Computed values

* otherwise hydrogen-saturated 2×1 silicon (001) surface, band of the Ge-H stretch of GeH bonded to Ge and two Si (2 modes per cell) at the reacting site after the step Cl* + H* → HCl(g) (with one atom from each of two neighbouring top atoms that aren't dimerised (GeH-Cl and GeH-H); each site atom also has an outer H), slab model with a cell area of 2.4 nm²: DFT (PBEsol) (remark: the product may have lower forms) intensity-weighted harmonic frequency ΣI_iω_i/ΣI_i 2013 cm^-1
* α-cristobalite SiO2(101) with 4.9 single silanols per nm², band of the O-H stretch of weakly hydrogen-bonded OH bonded to Si (2 modes per cell) at the reacting site after the step O-H* + Si(nPr)Cl3 → O-Si(nPr)Cl2* + HCl, 1.6 nm² cell: DFT (PBEsol) (remark: such values missed their lab check in r2SCAN+rVV10; the product may have lower forms) intensity-weighted harmonic frequency ΣI_iω_i/ΣI_i 3569 cm^-1
* hydroxylated monoclinic HfO2(-111), with 2.3 terminal OH and 2.3 bridging OH per nm², band of the O-H stretch of weakly hydrogen-bonded OH bonded to Hf (one mode per cell) at the reacting site after the step Mo(CO)6 → Mo(CO)5* + CO, 1.3 nm² cell: rev-vdW-DF2 (remark: such values missed their lab check in r2SCAN+rVV10; the product may have lower forms) harmonic vibrational wavenumber ν̃ 3669 cm^-1